Computed values

With ωB97M-V/SMD//B3LYP-D4, we obtain for the sixth transition state in the aqueous cleavage of the Si-N bond of Si(NH2)2(OH)-NHSiH3 (a cluster model of silicon nitride) by water (helped by H2PO4⁻) (3 further explicit waters, etchant at 1 mol/L, associative path; at this point: H transfer) a bond order (Wiberg) of the Si–N linkage to the departing fragment of 0.77, an IAO-derived charge of the silicon center of 1.79 e and an IAO-derived partial atomic charge on the N being displaced of -1.18 e. With r2SCAN+rVV10, we obtain for one Ar atom on free-standing graphene with a six-atom hole (one ring) a ΔE_ZPE from the free gas to the transition state for permeation of 0.017 eV. Calculations on polar orthorhombic (Pca21) HfO2 with Al on 6.25% of the cation sites and F on 3.12% of the anion sites (stress-free, one quasi-random Hf30Al2O62F2 cell) with r2SCAN+rVV10 (remark: not checked against measurements) yield an average high-frequency dielectric constant ε_∞ of 4.58. With optB88-vdW//rev-vdW-DF2, we obtain for a platinum silicide(1 0 2) slab (space group #62) (outer planes as cut: Pt/Si/Pt/Pt at depths of 0.0/0.1/0.7/1.3 Å, axes: 5.7 × 3.6 × 6.0 Å) (remark: not checked against measurements) a γ_surf (at mid-range chemical potentials) of 2.07 J/m^2. With LAK, we obtain for oxygen vacancy in TaN(001)/a-Al₂O₃/TaN(001) stack with oxygen content raised by 4.8 atoms per nm² (site in the amorphous Al₂O₃ film with 3 Al bonds, 7.8 Å from the electrode's outermost plane at interface 1, 8.0×10¹³ cm⁻²) (remark: one site in one model) a defect charge state q at the Fermi level of the electrode of 2 e and a defect-to-electrode electron transfer (Bader charge analysis) of 0.88. Calculations on an In atom (bonded to 4 O and 1 H; to 5 O without the defect; 1.90 Å from the defect) at an O vacancy holding one H (charge +1; as H on metal; the missing O was bonded to 1 In and 3 Zn; nearest metals Zn at 1.9 Å, In at 1.9 Å, Zn at 2.1 Å, Zn at 2.6 Å and Zn at 3.3 Å) in amorphous In-Zn mixed oxide with a molar In-to-Zn ratio of 1:1 with LAK on r2SCAN geometries (remark: such values missed their lab check, which had only other elements; a learned potential made the glass) yield a C_Q (e²qQ/h) of ¹¹⁵In of 197 MHz. Calculations on an O atom (bonded to 3 In and 1 Ga; 3.90 Å from the defect) at an O vacancy holding one H (charge +1; as H on metal; the missing O was bonded to 2 In and 2 Zn; nearest metals Zn at 2.2 Å, In at 2.2 Å, Zn at 2.6 Å, Zn at 2.6 Å and In at 2.7 Å) in amorphous 5:1:6 indium-gallium-zinc oxide with LAK on r2SCAN geometries (remark: such values missed their lab check; a learned potential made the glass) yield a C_Q(¹⁷O) of 2.08 MHz. Calculations on Pca2₁ HfO₂ with 9.38% Be on cation sites, compensated by vacancies on 4.69% of O sites (no applied stress, random alloy modelled by one Hf₂₉Be₃O₆₁ SQS, single-domain, axis convention: 1 the longest axis, 3 parallel to P on the fluorite-referenced branch) with DFT (PBEsol) (remark: not checked against measurements; the polar phase is strongly distorted; a more distorted form of the stress-free polar phase is lower) yield an e33 piezoelectric coefficient of -0.75 C/m2, an e31 piezoelectric coefficient of -0.69 C/m2, an e32 piezoelectric coefficient of -0.84 C/m2, an e15 piezoelectric coefficient of -0.01 C/m2 and an e24 piezoelectric coefficient of 0.59 C/m2. With DFT (r2SCAN), we obtain for a Ge dangling bond back-bonded to three O atoms near the GeO₂/Ge(001) interface (3.7 Å into the amorphous GeO2 from interface 2, total charge 0, reaction: Ge-H + H2O → Ge-OH + H2) (remark: one path at one site in one model; the products have a lower arrangement; not checked against measurements) a reverse reaction barrier of 1.62 eV and a reaction energy, ΔE of 0.59 eV. With DFT (LDA), we obtain for rutile TiO2 with 2 Sc for Ti and 1 O vacancy in 8 formula units (lowest arrangement found, (001) film at 0% biaxial strain, space group Imm2, the ideal rutile cell's axes a ≤ b) (remark: the same calculation in r2SCAN+rVV10 missed its lab check; r2SCAN+rVV10 missed a lab check of how strain shifts anatase's soft mode; undoped rutile TiO2 comes out much too soft) a soft-mode frequency along the a axis of 225 cm-1, a b-axis soft-mode frequency of 225 cm-1, an ω_soft (E ∥ c) of 275 cm-1, a relative contribution of the soft mode to the lattice dielectric constant along a of 0.39, a relative contribution of the soft mode to the lattice dielectric constant along b of 0.39 and a relative weight of the soft mode in the phonon part of the permittivity (E ∥ c) of 0.50. Calculations on an O atom (of a hydroxyl; neighbours Ga at 1.83 Å (which has 4 O), Zn at 1.97 Å (4 O); H at 1.003 Å; 1.0 Å from the defect) at interstitial H (charge -1; as a hydroxyl; nearest metals Zn at 2.4 Å, Ga at 2.5 Å, Ga at 2.5 Å, In at 2.7 Å and Zn at 3.2 Å) in amorphous InGaZnO4 with r2SCAN ΔSCF (remark: a learned potential made the glass; metals trap two of the electrons, and in HSE06 such forms are almost never as stable as charge +1; includes a lasting rearrangement of the glass; without the cell's charged background, about 0.2 eV higher per unit of positive charge) yield a ΔBE(O 1s) relative to the O mean in the defect-free film of 1.03 eV. With one-shot HSE06 on r2SCAN+rVV10 orbitals and geometries, we obtain for the 10-cation-layer free-standing (010) slab of C2/m θ-Al₂O₃ (11.8 x 2.9 x 5.6 Å reference cell for hkl, uncovered surfaces) (remark: this method missed its lab check; the k-mesh can miss a band edge) an ionization energy from the bulk VBM averaged over both surfaces of 8.40 eV. Calculations on the O-vacancy pair (O_N–V_N) in aluminum nitride (charge +1, spin 1/2, about Cs symmetry, nucleus: N with 4 Al at 1.88 to 1.90 Å, 3.56 Å from the atom with the most spin, mean of 2 alike) with DD-PBE0 on HSE06 geometries yield an isotropic hyperfine parameter A_iso of ¹⁴N of 11.5 MHz, an axial part b of the ¹⁴N hyperfine interaction (A∥ = a_iso + 2b) of 1.32 MHz, a ¹⁴N nuclear quadrupole coupling constant of -0.32 MHz and a spin-up minus spin-down electron count in the atom's Voronoi cell of 0.030 electrons. With PW6B95-D3(BJ)//ωB97X-D3(BJ), we obtain for the reactant complex of the gas-phase ligand exchange Ir(Me-amd)(CO)2 + BH3 → IrH(CO)2 + BH2N(C(CH3)(NCH3))(CH3) (singlet; Me-amd: N,N'-dimethylacetamidinate) (remark: not checked against measurements) a ΔH(298 K) relative to separated reactants of -104.6 kJ/mol. Calculations on Al(CH₃)₃_ads + RhF₆_ads → Al(CH₃)₃F_ads + RhF₅_ads over Rh(111) with rev-vdW-DF2 (remark: this method puts whole depositions too far uphill; a bond is so stretched that an adsorbate may be little more than its pieces; a pose with a barely broken bond is lower) yield a ΔE of reaction with adsorbates at infinite separation of -1.33 eV. With PBEsol ΔSCF on r2SCAN+rVV10 geometries, we obtain for a surface O atom (bonded to 2 Ti, and to Mo of the adsorbate; 0.1 Å above the adsorbate-free surface's top heavy atom) beside the adsorbed product of the step MoO2Cl* → MoO2* + Cl* (earlier: MoO2Cl2 dissociates at its bond to Cl) on bare (101) surface of anatase TiO₂ (adsorbate coverage of 0.86 per nm²) (remark: its lab check passed, but had no case like this; the product may have lower forms) an E_B(O 1s) (adsorbate-free surface E_vac = 0, calibrated to one experimental line) of 536.37 eV and a ΔBE(O 1s) vs. the substrate peak of 0.70 eV. With PBE0-D3(BJ)//ωB97X-D3(BJ), we obtain for the gas-phase dissociative ionization e⁻ + SiH3(OMe) → SiH3⁺ + OCH3 + 2 e⁻ (remark: not checked against measurements) a thermochemical onset at 0 K of 12.62 eV. Calculations on the reaction O-H* + Hf(NMe2)4 → O-Hf(NMe2)3* + HNMe2 (Hf(NMe2)4 = tetrakis(dimethylamido)hafnium) at a full inhibitor layer of aniline (bound by aniline + OH* → C6H6N* + H2O; 4.2 per nm²), less one molecule per cell, on a-HfO₂ (6.7 OH/nm²) (1.19 nm² of surface per supercell) with r2SCAN+rVV10 (remark: a surface atom is drawn up, over an unknown barrier; an unconfirmed saddle; one patch of a glass that a learned potential made) yield a reacting H···N separation at the transition state of 1.53 Å, a reacting Hf···O separation at the transition state of 2.67 Å, a reacting O···H separation at the transition state of 1.06 Å and a reacting Hf···N separation at the transition state of 2.18 Å. With ωB97M-V with measured sublimation enthalpies and rev-vdW-DF2's formation energy of the solid, we obtain for the reaction 2 RuCp2(g) + 3 SiH4(g) → Ru2Si3(s) + 10 C2H2(g) + 6 H2(g) (remark: this method missed its lab check) a reaction enthalpy at 298 K of 15.81 eV. With hybrid DFT (HSE06), we obtain for an interstitial O₂ molecule in a-InGaO with In:Ga = 3:1 (at a site beside a void where it rests at charge 0 as a triplet O2 molecule, with O bonded to In at 2.64 Å, and O bonded to In at 2.51 Å, In at 2.51 Å, Fermi level at the conduction band minimum, against O2 gas) (remark: a learned potential made the glass; not checked against measurements, and a related check on crystals missed; without dispersion; one site in one model) a formation energy in charge state 0 of 1.65 eV. With DD-RSH-CAM, we obtain for interstitial Cu in wurtzite CdSe (space group P63mc) a nearest-neighbour Cu–Se distance, charge state +1 of 2.44 Å. With HSE06 at r2SCAN's lattice, we obtain for the vacancy-H pair (V_N–Hᵢ) in gallium(III) nitride (charge +2, C3v symmetry, local vibrational mode: the 2nd highest of 2) (remark: the H fills the vacancy; may lie within the host's longitudinal optical band) a harmonic wavenumber for a supercell of 72 lattice sites with single-k-point sampling of 772 cm-1. Calculations on the reaction MoCp2* + O* → Mo(cyclo[CCHCHCHCH])(Cp)* + OH* on Mo(321) with optB88-vdW//rev-vdW-DF2 (remark: this method puts whole depositions too far uphill) yield a ΔE of reaction with adsorbates at infinite separation of 0.05 eV. With DFT (PBEsol), we obtain for r-TiO₂ (rutile phase) ((110) film clamped to the lattice of WO2, space group Imma) (remark: not checked against measurements) a calculated band-gap energy of 2.09 eV. Calculations on the gas-phase atomization of SrF to Sr + F with CCSD(T)//ωB97X-D3(BJ) (remark: not checked against measurements) yield a ΔE_diss(0 K) of 5.45 eV. Calculations on the reaction O-[C4H12NSi]* + MoF6 → O-MoF5* + [C4H12NSi]F at a full inhibitor layer of bis(dimethylamino)dimethylsilane (bound by SiMe2(NMe2)2 + H* → SiC4H12N* + C2H7N; 2.1 per nm²), less one molecule per cell, on amorphous SiO2 with 4.1 OH per nm² (1.45 nm² cell, gas at 10 Pa) with transition-state theory on r2SCAN+rVV10 (remark: not checked against measurements; its electronic state is in doubt; one patch of a glass that a learned potential made; the reference layer relaxed to a lower form; the slab has a lower form; with estimated vibrations) yield a lg(r_net / s⁻¹) per site, competing pathways excluded, T = 250 °C of -13.9, a lg(r_net / s⁻¹) per site, competing pathways excluded, T = 400 °C of -10.7 and a lg(r_net / s⁻¹) per site, competing pathways excluded, T = 550 °C of -8.6. With RPBE//rev-vdW-DF2, we obtain for Ir(C₂H₅)Cl₂(a) → IrCl₂(a) + C₂H₅(a) on the iridium (111) surface (remark: only an estimate, as no saddle converged) an activation barrier relative to the adsorbed reactant of 0.57 eV. With DFT (r2SCAN), we obtain for interstitial Si (Siᵢ) in β-silicon nitride (in the q = +2 charge state) (remark: such values missed their lab check; the frozen core may make Si's shifts 10 to 20% too large) an initial-state Si 2p BE shift vs. pristine bulk (one atom, 0.0 Å from defect center) of 1.69 eV, an initial-state Si 2p BE shift vs. pristine bulk (one atom, 2.6 Å from defect center) of 1.61 eV, an initial-state Si 2p BE shift vs. pristine bulk (one atom, 2.7 Å from defect center) of 1.42 eV, an initial-state Si 2p BE shift vs. pristine bulk (one atom, 2.8 Å from defect center) of 1.38 eV, an initial-state Si 2p BE shift vs. pristine bulk (one atom, 3.0 Å from defect center) of 1.04 eV and an initial-state Si 2p core-level binding-energy shift relative to the perfect crystal (single atom 3.1 Å from the defect center, lower value of the 2 inequivalent sites at that distance) of 0.88 eV. With RPBE//rev-vdW-DF2, we obtain for N2 adsorbed on Al/Ir-terminated IrAl(110) (remark: the same calculation in rev-vdW-DF2 missed its lab check) an adsorbate binding energy (negative = attractive) of -0.20 eV and a formation energy (reference species: NH₃(g), H₂(g)) of 1.41 eV. Calculations on a C atom (bonded to 2 H and 2 C) of intact adsorbed Si(nPr)Cl3 on O(2×2)/Ru(0001) surface with hcp-site O at 1/4 ML coverage (adsorbate coverage of 0.99 per nm²) with r2SCAN on r2SCAN+rVV10 geometries (remark: at best metastable, as a reacted form is lower) yield a Bader atomic charge q(C) in the electronic ground state of 0.07 e, a Bader charge of C with the core hole (hole charge included) of -1.07 e and a Bader electrons gained by the adsorbate upon core-hole creation (overestimates the charge transfer) of 0.30. With r2SCAN+rVV10 on rev-vdW-DF2 geometries, we obtain for single W atom on freestanding 1H-TaS₂ monolayer with an S divacancy formed by removing the top and bottom S atoms of one column (remark: not checked against measurements; noisy, as this method makes the sheet falsely magnetic) an energy barrier for passing through the monolayer from the landing site of 2.58 eV. Calculations on the gas-phase dissociation GaF3(C2H4)⁻ (rearranged) → GaF2(C2H4)⁻ (as loosely held pieces) + F with ωB97M-V//ωB97X-D3(BJ) (remark: not checked against measurements) yield a ΔE_diss(0 K) of 4.42 eV.